Computed values

When wurtzite MgTe in P63mc is calculated with GGA-PBEsol, the harmonic average of the effective mass of holes over crystal directions is 0.442 mₑ.